{"compound": "chalcostibite CuSbS2", "space_group": "Pnma, #62", "system": "silver-on-antimony substitution (Ag_Sb), 1 in 8", "method": "r²SCAN", "a-axis lattice constant [angstrom]": 6.116, "length of lattice vector b [angstrom]": 3.768, "c-axis length [angstrom]": 14.55, "doped-site bond distance d_avg, averaged over the 3 nearest neighbours [angstrom]": 2.480, "ΔV_atom/V_atom [%]": -0.244}
{"compound": "matlockite-type GdOCl", "system": "sulfur-on-chlorine substitution (S_Cl), 1 in 8", "method": "PBEsol", "a-axis lattice constant [angstrom]": 3.892, "c-axis length [angstrom]": 6.702, "doped-site bond distance d_avg, averaged over the 18 nearest neighbours [angstrom]": 3.301, "ΔV_atom/V_atom [%]": 0.418}
{"compound": "V2NiCu", "space_group": "P4/mmm", "method": "r²SCAN", "a-axis lattice constant [angstrom]": 2.503, "c-axis length [angstrom]": 7.614}
{"compound": "ilmenite NiTiO3", "space_group": "R-3", "system": "Re substituting for Ti, 1 in 8", "method": "PBEsol", "remark": "not the ground state; doubtful", "a-axis lattice constant [angstrom]": 5.001, "c-axis length [angstrom]": 13.63, "doped-site bond distance d_avg, averaged over the 6 nearest neighbours [angstrom]": 1.965, "ΔV_atom/V_atom [%]": 0.566}
{"compound": "Ti3C2As", "space_group": "P63/mmc, #194", "method": "r²SCAN", "a-axis lattice constant [angstrom]": 3.159, "c-axis length [angstrom]": 16.92}
{"compound": "BaPd3Ge", "space_group": "Imma, #74", "method": "r²SCAN", "a-axis lattice constant [angstrom]": 5.774, "length of lattice vector b [angstrom]": 9.407, "c-axis length [angstrom]": 8.026}
{"compound": "La3Pt4Ga4", "space_group": "C2/m, #12", "system": "palladium-on-platinum substitution (Pd_Pt) (6-fold site), 1 in 12", "method": "r²SCAN", "a-axis lattice constant [angstrom]": 8.496, "length of lattice vector b [angstrom]": 14.43, "c-axis length [angstrom]": 4.234, "doped-site bond distance d_avg, averaged over the 6 nearest neighbours [angstrom]": 2.668, "ΔV_atom/V_atom [%]": 0.018}
{"compound": "spinel MgIn2Se4", "method": "r²SCAN", "a-axis lattice constant [angstrom]": 11.34}